First-principles data

Compound; Space group; Case; Functional; Remark; Result
pristine Cu(100); -; "surface Cu atom (bonded to 8 Cu, and to O of the adsorbate; 0.1 Å above the adsorbate-free surface's top heavy atom; one of 2 alike) beside intact adsorbed H2O2, coverage 0.99 per nm²"; r²SCAN on r²SCAN+rVV10 geometries; at best metastable, as a reacted form is lower; "ground-state Bader charge of Cu 0.13 e; Bader charge of Cu with the core hole (hole charge included) 0.61 e"
intermetallic OsAl; Pm-3m; copper diffusion by exchange with a vacancy, on Al's site, paired with a vacancy of Al; DFT (r2SCAN); -; "QTAIM (Bader) net atomic charge of Cu at the saddle point -0.93 e; magnetic moment of Cu at the transition state 0.01 μ_B; relaxation volume at the saddle point 0.8 Å^3; shortest Cu–Al separation in the transition-state geometry 2.31 Å; shortest Cu–Os separation in the transition-state geometry 2.60 Å"